quartz (silica) in P3₂21, Pb substituting for Si (Pb_Si), charge +1, spin 1/2, about C1 symmetry, nucleus: O with 1 Si at 1.70 Å and 1 Pb at 2.21 Å, with the most spin
functional: HSE06
remark: HSE06, which gave the structure, may spread the hole too far
isotropic hyperfine interaction with the oxygen-17 nucleus: -46.2 MHz
¹⁷O anisotropic HFCC A_aniso (A∥ = A_iso + 2A_aniso): -125 MHz
¹⁷O C_Q: -12.8 MHz
electric field gradient asymmetry parameter: 0.55
Voronoi spin population of the atom: 0.843 electrons
s-orbital spin population in the atom's PAW sphere: 0.012 electrons